slab model of the orthorhombic Pca21 Hf₀.₅Zr₀.₅O₂ (001) surface (free-standing, 8 cation layers), P along c, Hf and Zr ordered on alternate planes, 1×2 in-plane supercell, transfer of 1 O²⁻ per 53 Å² from the negative side to the positive side; r2SCAN+rVV10 (remark: not checked against measurements); relaxation of the metal-layer spacing d_7,8 compared with the bulk crystal (first layer on the positive side of the polarization) 0.8 %
isolated slab with 8 metal-atom layers built from bulk P42/nmc ZrO₂ in the (100) orientation, indexing cell 3.6 Å × 3.6 Å × 5.2 Å, O-to-NH substitution density of 3 per 37 Å² per side; r2SCAN+rVV10 (remark: not checked against measurements; it may have no barrier to the lower form; sensitive to the arrangement of H; only metastable); interlayer relaxation between cation layers 7 and 8 relative to the bulk (numbered from the surface with the higher vacuum level) -15.0 %